Computed values

LDA gives a Cd atom occupying a Zn lattice site in MgZnS2 [No. 31] (1 in every 16 substituted) a theoretical largest energy gap near the Fermi level of 2.439 eV and a theoretical HOMO-LUMO gap of 2.439 eV. PBEsol predicts that Pb4GeSe5 [No. 79] has a hole conductivity effective mass (directional harmonic mean) of 0.311 m_0, an isotropic shear modulus μ (Hill approximation) of 24.55 GPa, an aggregate Young's modulus Y (VRH) of 63.28 GPa, an elastic constant C11 of 121.7 GPa and an elastic constant C12 of 25.95 GPa. PET-MAD-S 1.6 (machine-learned potential) predicts that Pb4CdS5 [No. 87] has a mean atomic volume of 25.5 Å³ per atom. rev-vdW-DF2 predicts that a neutral S interstitial in Pb6S2Se3Te [P-3m1] (36-atom cell, from the pure elements) (remark: doubtful: it includes the strain energy of another functional's geometry) has an energy of formation of 1.15 eV. r2SCAN+D3(BJ)+SOC predicts that La2AgGa10 [No. 12] (remark: doubtful: it includes the strain energy of another functional's geometry) has a formation energy of -0.46 eV atom⁻¹. PBEsol predicts that ZnAlAsSe [No. 160] has a mean atomic volume of 22.6 Å³ per atom. r2SCAN predicts that In substituting for Zn (site 2 of 2) in BeHgZn2Te4 [I-4] (1 in 10) has a cell parameter a of 6.145 Å, a c of 12.30 Å, a mean dopant-site bond length (CN = 4) of 2.860 Å and a per-atom volume change ΔV/V_0 of 2.046 %. LDA predicts that the (11-20) surface of Li2SrSe2 [P-3m1] (6.4 Å film) has a theoretical lowest direct bandgap of 2.264 eV. HSE06 gives Ti3Cu2 [No. 139] a theoretical VBM–CBM gap of 0.00 eV. HSE06 predicts that a Te atom occupying a P lattice site (site 4 of 4) in Ga6P4AsSb [No. 156] (1 in every 16 substituted) (remark: doubtful) has a theoretical largest energy gap near the Fermi level of 0.317 eV. r2SCAN gives a neutral Nb vacancy in Nb3Mo5 [No. 229] (32 atoms/cell) a mean radial shift ⟨Δr⟩ of the defect's first neighbours (negative if inward) of -0.038 Å and a displacement d_max of the most displaced host atom of 0.039 Å. HSE06 predicts that NbSiC2 [No. 31] has a theoretical VBM–CBM gap of 0.00 eV. PBEsol predicts that a (001) film of Ni2Al5 (≈10 Å thick, Al → Ga substitution at the outermost Al sites) has an average distance from each atom to its closest neighbor of 2.391 Å, a geometric thickness (center to center of the outermost atoms) of 8.790 Å and a distance from a substituted site to the nearest host atom in the film of 2.453 Å. r2SCAN predicts that Ga substituting for Zn in Zn3Si3WO12 [R3] (1 in 6) has a theoretical largest energy gap near the Fermi level of 3.231 eV and a theoretical HOMO-LUMO gap of 0.425 eV. r2SCAN predicts that the (100) surface of Pd7Au5 [C2/m] (19.2 Å film) has an average distance from each atom to its closest neighbor of 2.795 Å, a separation of the film's two opposite outermost atomic planes of 17.87 Å and a minimum distance between any two atoms of 2.777 Å. r2SCAN+D3(BJ)-ATM gives the neutral B interstitial in Pd5HgAs [No. 123] (28 atoms/cell) an electronic density of states near the Fermi level (within about 0.4 eV) of 0.260 states/eV per atom. Experiment gives bulk PtAl2 (Fm-3m) a band gap of 0 eV (a metal, no gap). BEEF-vdW gives a (311)-oriented fluorite-type PtAl2 surface [No. 225] (thickness t = 10.7 Å) a theoretical VBM–CBM gap of 0.00 eV. CAM-B3LYP predicts that a Ru atom occupying a Ta lattice site in M-GdTaO4 (1 in every 4 substituted) (remark: doubtful) has a theoretical largest energy gap near the Fermi level of 5.606 eV. BEEF-vdW gives Ta5W3 [No. 123] an electronic density of states near the Fermi level (within about 0.4 eV) of 0.948 states/eV per atom. HISS+SOC predicts that CsRbAg6S4 [No. 12] has a theoretical VBM–CBM gap of 3.32 eV. PBEsol predicts that Ti2Ta3NbMn6 [No. 107] has a D_calc of 10.89 g/cm^3, an average distance from each atom to its closest neighbor of 2.591 Å, a cell parameter a of 4.244 Å, a c of 17.96 Å, a Nb–neighbour distance averaged over the 8 closest atoms of 2.602 Å and a Ta–neighbour distance averaged over the 8 closest atoms of 2.603 Å. mBEEF predicts that Ta3Mo [No. 11] (remark: doubtful: it includes the strain energy of another functional's geometry) has a formation energy of -0.10 eV atom⁻¹. HSE06 predicts that a (010)-oriented SrPtCuAl5 surface [No. 44] (thickness t = 14.6 Å) (remark: doubtful: it includes the strain energy of another functional's geometry) has a specific surface energy of 1.29 J m⁻². LDA predicts that the (100) surface of Hf2Zn2Ga [P4/mbm] (12.8 Å film) has a workfunction of 3.48 eV.